First-principles data

Fr4OCl2 [#139], (100)-oriented surface, 11.6 Å slab; PBEsol; IP 2.19 eV